Carbon at the nitrogen position (CN) (next to 3 Al and 1 Ga) in trigonal ordered Ga0.5Al0.5N [P3m1, trigonal] (site fraction 1/18) was studied in GGA-PBE, where its total spin moment per cell equals 1 μB and its max. atomic spin moment m_s equals 0.147 μB.

A neutral barium vacancy (VBa) in melilite-type Ba2ZnGe2O7 (calculated in a cell of 24 atoms) was studied in GGA-PBEsol, where its total spin moment per cell equals 2 μB and its max. atomic spin moment m_s equals 0.178 μB.

Arsenic at the selenium position (AsSe) in tetragonal Y2CdSe4 [I4_1/amd, tetragonal] (site fraction 1/16) was studied in mBJ, where its total spin moment per cell equals 1 μB and its max. atomic spin moment m_s equals 0.366 μB.

Within optB88-vdW, a neutral silicon vacancy (VSi) (site 4 of 5) in monoclinic ordered Ge0.5Si2.5N4 [Pm, monoclinic] (calculated in a cell of 28 atoms) is found to have a total spin moment per cell of 3.982 μB and a max. atomic spin moment m_s of 0.619 μB.

A neutral H vacancy (site 1 of 2) in H4NF [P63mc] (36-atom cell) was studied in PBE+D3(BJ), where its total spin moment per cell equals 1 μB and its max. atomic spin moment m_s equals 0.913 μB.

Nitrogen at the carbon position (NC) (site 2 of 8) in rhombohedral ordered Ge0.125Si0.875C [R3m, rhombohedral] (dopant: N, 4.17%) was studied in r2SCAN+D3(BJ) (remark: doubtful), where its total spin moment per cell equals 0.365 μB and its max. atomic spin moment m_s equals 0.020 μB.

A neutral N vacancy in a sheet of InB2N3 (24-atom cell) was studied in DFT-LDA, where its total spin moment per cell equals 1 μB and its max. atomic spin moment m_s equals 0.194 μB.

Within mBJ, Pb substituting for Al in Sc2GaAlO6 [R3] (1 in 4) is found to have a total spin moment per cell of 1 μB and a max. atomic spin moment m_s of 0.289 μB.

Within HSE, silicon at the gallium position (SiGa) in monoclinic GaAl3P2As2 [Pm, monoclinic] (site fraction 1/4) (remark: doubtful) is found to have a total spin moment per cell of 0.000 μB and a max. atomic spin moment m_s of 0.000 μB.

Within GGA-PBEsol, F substituting for O (1-fold site) in Pb2CuTeO6 [I4/m] (1 in 30) is found to have a total spin moment per cell of 2 μB and a max. atomic spin moment m_s of 0.516 μB.

Within GGA-PBEsol, a neutral germanium vacancy (VGe) in rhombohedral ZnGeN2 [R-3m, rhombohedral] (calculated in a cell of 28 atoms) (remark: doubtful: the moment doesn't fit the electron count, so bands are partly filled on this k-mesh) is found to have a total spin moment per cell of 1.295 μB and a max. atomic spin moment m_s of 0.084 μB.

Within GGA-PBEsol, a substitutional nitrogen dopant (NC) in a sheet of C (site fraction 1/32) (remark: doubtful: the moment doesn't fit the electron count, so bands are partly filled on this k-mesh) is found to have a total spin moment per cell of 0.500 μB and a max. atomic spin moment m_s of 0.021 μB.